Simulation summary

| Compound | Symmetry | Case | Functional | Remark | Result |
|---|---|---|---|---|---|
| Ga4AlBP6 | No. 156 | - | HSE06 | - | computed bandgap 1.50 eV |
| LuYIn6 | No. 123 | - | PBEsol | - | ΔE_f -0.44 eV/atom |
| Fe2As2O7 | No. 14 | - | PBEsol | - | mass density 4.622 g/cc; average nearest-neighbour interatomic distance 1.772 angstrom; a-axis length 7.211 angstrom; lattice parameter b 8.430 angstrom; lattice constant c 10.05 angstrom; β angle of the conventional unit cell 118.6 ° |
| Y2MnS4 | Fd-3m | +1% uniaxial strain along [001] | PBEsol | - | electron effective mass 0.23 m0 |
| CrFe5Ga2 | No. 139 | - | r2SCAN | doubtful: it relaxed to a cell whose proportions differ from the given one's by over 8% | compression modulus 146 GPa |
| ZrTiNi2Si2 | No. 115 | - | PBEsol | - | ΔE_f -0.83 eV/atom |
| CdZn4Se4Te | No. 160 | (0001) in-plane biaxial strain of +1% | PET-OMat-S (machine-learned potential) | - | volume per atom 26.3 A^3/atom |
| Ta4Ga3Al | No. 25 | - | r2SCAN | - | average DOS within approximately ±0.2 eV of the Fermi level 0.221 states/eV per atom; Hill-averaged shear modulus G_H 79.22 GPa; Young's modulus (Voigt–Reuss–Hill average) 207.3 GPa; isotropic Poisson ratio (VRH) 0.308; longitudinal wave speed c_L in a polycrystal 4.825 km s⁻¹; speed of sound (shear waves, polycrystal) 2.541 km s⁻¹ |
| Rb3Cs3Cd6AsP5 | No. 157 | - | PET-OMat-S (machine-learned potential) | without LO-TO splitting | highest phonon wavenumber at q = 0 (without LO–TO splitting) 294 cm-1 |
| Cu8FeCo | No. 65 | - | r2SCAN | - | ΔE_f 0.05 eV/atom |
| TiAg2Al | No. 123 | - | MACE-MPA-0 (machine-learned potential) | - | Hill-averaged shear modulus G_H 31.05 GPa; Young's modulus (Voigt–Reuss–Hill average) 84.77 GPa; second-order elastic constant C11 134.2 GPa; second-order elastic constant C12 75.10 GPa; second-order elastic constant C13 102.7 GPa; second-order elastic constant C33 116.5 GPa |
| PtSbS | No. 198 | - | r2SCAN | - | volume per atom 20.3 A^3/atom |